## the gas-phase dissociative ionization e⁻ + SbCl2(NHMe) → SbCl(NHMe) + Cl⁺ + 2 e⁻
B2GP-PLYP-D3(BJ)//ωB97X-D3(BJ) results
remark: not checked against measurements
thermochemical threshold at 0 K: 16.36 eV

## reaction PH(OH)(g) + e⁻ → P(OH)(g) + H⁻(g)
PBE0-D3(BJ)//ωB97X-D3(BJ) results
remark: not checked against measurements
thermochemical threshold at 0 K: 2.45 eV